| Compound | Space group | Functional | Result |
|---|---|---|---|
| InGa3Sb3As | Cm | PET-OMat-S (machine-learned potential) | shear modulus (VRH average) 26.09 GPa; aggregate Young's modulus Y (VRH) 65.33 GPa; Poisson's ratio (Voigt–Reuss–Hill average) 0.252; Vickers hardness HV from an empirical formula 3.939 GPa; vL (polycrystal) 3.851 km/s; aggregate shear-wave velocity VS 2.217 km/s |
| SrZnO2 | P4/mmm | PBEsol | shear modulus (VRH average) 63.86 GPa; aggregate Young's modulus Y (VRH) 161.8 GPa; elastic tensor component C11 191.8 GPa; elastic tensor component C12 85.51 GPa; elastic tensor component C13 63.46 GPa; elastic tensor component C33 233.0 GPa |
| tetragonal Al₁₁W₂Ti₃ | P4mm | EAM (force field) | shear modulus (VRH average) 25.88 GPa; aggregate Young's modulus Y (VRH) 69.87 GPa; elastic tensor component C11 108.6 GPa; elastic tensor component C12 76.41 GPa; elastic tensor component C13 63.38 GPa; elastic tensor component C33 86.38 GPa |
| SbAlSe2Te | R3m | SevenNet-l3i5+D3(BJ) (machine-learned potential) | shear modulus (VRH average) 13.94 GPa; aggregate Young's modulus Y (VRH) 37.06 GPa; elastic tensor component C11 57.46 GPa; elastic tensor component C12 37.12 GPa; elastic tensor component C13 24.75 GPa; elastic tensor component C33 44.54 GPa |